Computed values

Q: What does DFT-r2SCAN give for Cu$_{2}$(CH$_{4}$N$_{2}$S)(CN)$_{2}$ in P2$_{1}$?
A: The mean Bader atomic volume of copper is 15.2 Å³, the mean Bader atomic volume of carbon is 10.2 Å³, the mean Bader atomic volume of nitrogen is 18.0 Å³, the mean Bader atomic volume of hydrogen is 3.2 Å³ and the mean Bader atomic volume of sulfur is 22.1 Å³.

Q: What does r²SCAN+U give for potassium hypochromate in Fmm2?
A: The mean Bader atomic volume of potassium is 19.6 Å³, the mean Bader atomic volume of chromium is 7.8 Å³ and the mean Bader atomic volume of oxygen is 17.9 Å³.

Q: What does DFT-r2SCAN give for AuGe$_{2}$ in Pnnm?
A: The mean Bader atomic volume of gold is 22.8 Å³ and the mean Bader atomic volume of germanium is 18.4 Å³.

Q: What does DFT-r2SCAN give for IrCoY$_{6}$ in Pmc2$_{1}$?
A: The mean Bader atomic volume of yttrium is 23.1 Å³, the mean Bader atomic volume of cobalt is 35.7 Å³ and the mean Bader atomic volume of iridium is 40.7 Å³.

Task: estimate the DFT-r2SCAN result for NaMoO$_{6}$I in P2$_{1}$.
Answer: mean Bader atomic volume of sodium 8.7 Å³, mean Bader atomic volume of molybdenum 9.1 Å³, mean Bader atomic volume of iodine 19.1 Å³ and mean Bader atomic volume of oxygen 16.2 Å³

Q: What does DFT-r2SCAN give for Al$_{3}$Y$_{6}$S$_{14}$ in P3?
A: The mean Bader atomic volume of yttrium is 14.5 Å³, the mean Bader atomic volume of aluminum is 4.8 Å³ and the mean Bader atomic volume of sulfur is 27.6 Å³.

Q: What does DFT-r2SCAN give for AcGa2BO6 in C2/c?
A: The mean Bader atomic volume of gallium is 9.5 Å³, the mean Bader atomic volume of actinium is 20.9 Å³, the mean Bader atomic volume of boron is 1.1 Å³ and the mean Bader atomic volume of oxygen is 14.8 Å³.

Q: What does r²SCAN+rVV10 give for C14H8Br2F2O2 in P21/c?
A: The mean Bader atomic volume of carbon is 9.9 Å³, the mean Bader atomic volume of hydrogen is 6.3 Å³, the mean Bader atomic volume of oxygen is 14.5 Å³, the mean Bader atomic volume of bromine is 34.4 Å³ and the mean Bader atomic volume of fluorine is 15.0 Å³.

Q: What does DFT-r2SCAN give for FeRu3 in Pmmn?
A: The mean Bader atomic volume of iron is 10.0 Å³ and the mean Bader atomic volume of ruthenium is 14.1 Å³.

Q: What does DFT-r2SCAN give for RuCoSi in Pnma?
A: The mean Bader atomic volume of cobalt is 10.6 Å³, the mean Bader atomic volume of ruthenium is 15.6 Å³ and the mean Bader atomic volume of silicon is 9.8 Å³.

Q: What does DFT-r2SCAN give for La3Si4 in Immm?
A: The mean Bader atomic volume of lanthanum is 24.4 Å³ and the mean Bader atomic volume of silicon is 23.7 Å³.

Q: What does r²SCAN+rVV10 give for C$_{19}$H$_{14}$Cl$_{2}$N$_{2}$O in P$\bar{1}$?
A: The mean Bader atomic volume of carbon is 10.3 Å³, the mean Bader atomic volume of hydrogen is 5.6 Å³, the mean Bader atomic volume of oxygen is 15.5 Å³, the mean Bader atomic volume of nitrogen is 15.1 Å³ and the mean Bader atomic volume of chlorine is 29.4 Å³.

Task: estimate the r²SCAN+U result for PtMnAsO$_{6}$ in C2/c.
Answer: mean Bader atomic volume of manganese 8.5 Å³, mean Bader atomic volume of platinum 12.0 Å³, mean Bader atomic volume of arsenic 5.9 Å³ and mean Bader atomic volume of oxygen 11.0 Å³

Q: What does DFT-r2SCAN give for phosphorus in Imma?
A: The mean Bader atomic volume of phosphorus is 16.0 Å³.

Task: estimate the r²SCAN+U result for Mn$_{7}$P$_{6}$O$_{24}$ in P$\bar{1}$.
Answer: mean Bader atomic volume of manganese 9.4 Å³, mean Bader atomic volume of phosphorus 2.8 Å³ and mean Bader atomic volume of oxygen 14.3 Å³

Q: What does DFT-r2SCAN give for TiHf$_{2}$C$_{2}$ in C2/m?
A: The mean Bader atomic volume of hafnium is 14.4 Å³, the mean Bader atomic volume of titanium is 12.8 Å³ and the mean Bader atomic volume of carbon is 14.3 Å³.